Computed values

formula	symmetry	experiment	theory	formation energy [eV/atom]
OsSiS	P21/c	-	r2SCAN+rVV10	-0.36
CaFeSiO5	C2/c	-	r2SCAN	-2.56
Ba2La8Al2As2O3	I4/mmm	-	r2SCAN+rVV10	-1.62
TlCo3S5	C2/m	-	r2SCAN+rVV10	-0.49
Ba15Sc16Ir4O45	C2/m	-	HSEsol	-3.10
K2Zn2ZrOS4	C2/m	-	r2SCAN	-1.53
SiO2	I4/mmm	SiO2 (alpha quartz, P3121): formation enthalpy -910.94 kJ/mol, or -3.1471 eV/atom	r2SCAN	-3.00
CuAu8In7Se16	P2	-	r2SCAN	-0.39
CsSc21B24Sb6N6	P-62m	-	r2SCAN	-1.09
Cu3Be8Al	R3m	-	r2SCAN	-0.14
skutterudite CoAs3	-	-	r2SCAN+rVV10	-0.30
Sc16Ge11Bi	P-4	-	r2SCAN	-0.90
Rb4NaCuO3	C2/m	-	r2SCAN+rVV10	-1.14
CaHf4N6	P2/m	-	r2SCAN	-1.83
Ba3VO5	P4/ncc	-	r2SCAN	-2.95
RuNbO4	P-421m	-	r2SCAN	-2.13